[r²SCAN] Ba4SiGe [No. 166], neutral Ba vacancy (V_Ba) (next to 3 Ge and 1 Si), 24-atom cell, from the pure elements: defect formation energy = 2.09 eV
[r²SCAN] Na3BrI2 [No. 71], neutral Na vacancy (V_Na) (site 2 of 2), 30-atom cell, from the pure elements: defect formation energy = 4.14 eV
[BEEF-vdW] Ba4LaSn3O12 [No. 229], neutral interstitial Ar (Ar_i), 40-atom cell, from the pure elements (remark: doubtful: it includes the strain energy of another functional's geometry): defect formation energy = 5.71 eV
[N12] Ba3InSe4Cl [No. 140], neutral Ba vacancy (V_Ba) (9-fold site), 36-atom cell, from the pure elements (remark: doubtful: it includes the strain energy of another functional's geometry): defect formation energy = 5.74 eV
[PBEsol] SnGe5Si8 [No. 160], neutral Ge self-interstitial (Ge_i), 42-atom cell, from the pure elements: defect formation energy = 2.00 eV
[TM] RhPtPdSn [No. 47], neutral Sn vacancy (V_Sn), 32-atom cell, from the pure elements (remark: doubtful: it includes the strain energy of another functional's geometry): defect formation energy = 4.50 eV
[HSE06] TaSi2C3 [No. 8], neutral Si vacancy (V_Si) (site 2 of 4), 36-atom cell, from the pure elements (remark: doubtful: it includes the strain energy of another functional's geometry): defect formation energy = 2.77 eV
[r2SCAN+rVV10] Mg3BN3 [No. 123], neutral B vacancy (V_B), 56-atom cell, from the pure elements: defect formation energy = 5.31 eV
[PET-OMat-S (machine-learned potential)] SrIn8 [I4/mmm], neutral In vacancy (next to 11 In and 1 Sr), 27-atom cell, In-rich: defect formation energy = 0.38 eV
[r²SCAN] Zr2PdCu3In2 [No. 115], neutral Pd vacancy (V_Pd), 32-atom cell, from the pure elements: defect formation energy = 1.55 eV
[SCAN] Ga4N3P [No. 121], neutral P vacancy (V_P), 32-atom cell, from the pure elements (remark: doubtful: it includes the strain energy of another functional's geometry): defect formation energy = 3.05 eV
[PET-OMAD-S (machine-learned potential)] Y3CuAl3Ge2 [No. 157], neutral Y vacancy (V_Y), 27-atom cell, from the pure elements: defect formation energy = 2.96 eV